We ran DFT (r2SCAN) on an ordered alloy with magnesium at a site fraction x = 1/16 on the copper sublattice of Cu (space group Fm-3m, No. 225) (charge-neutral Cu15Mg supercell (Im-3m) under uniaxial tensile stress along [110]) and found that its separation of the neighboring copper atoms pulled apart most under tensile loading to 7.5% strain is 2.748 Å, its separation of the neighboring copper atoms pulled apart most under tensile loading to 8.1% strain is 2.767 Å, its separation of the neighboring copper atoms pulled apart most under tensile loading to 8.8% strain is 2.788 Å and its separation of the neighboring copper atoms pulled apart most under tensile loading to 10% strain is 2.830 Å.